First-principles data

Formula & Space group & Case & Method & Result \\
\hline
Pt2NiAl & P4/mmm & - & GGA-PBEsol & Debye temperature from elastic constants 365.8 K \\
Ni5Hf & Cmmm & +1.5% (100) biaxial strain & TASK & theoretical electronic band gap 0.0 eV \\